Calculated properties

compound & space group & theory & formation energy from the elements [eV atom⁻¹] \\
\hline
Ta$_{2}$FeTe$_{6}$ & C2/m & r2SCAN+rVV10 & -0.19 \\
AlBN$_{2}$ & Pmc2$_{1}$ & r²SCAN & -1.42 \\